{"formula": "Rb3Sb2Br9", "sg": "P-3m1", "case": "on the r2SCAN+rVV10 structure", "xc": "QSGW with the vertex", "calculated direct band gap [eV]": 3.43, "experimental value": "optical gap 2.48 eV"}